DFT results

According to DFT (PBE), ordered Sb2Se1.5Te1.5 (No. 12) has an a-axis length of 20.97 Å, a lattice parameter b of 4.200 Å, a c-axis lattice parameter of 7.279 Å, a mass per unit volume of 5.764 g/cc, a mean nearest-neighbour distance of 2.914 Å and a ∠(a, c) of the conventional cell of 95.96 °.
Experiment gives NiSi2 (Fm-3m) a = 5.41 Å (C1 (CaF2 type)) and a density of 4.84 g/cm³ (C1 (CaF2 type)). According to DFT (PBE), NiSi2 (Fm-3m) has an a-axis length of 5.451 Å, a mass per unit volume of 4.712 g/cc, a mean nearest-neighbour distance of 2.360 Å and a minimum nearest-neighbour distance of 2.360 Å.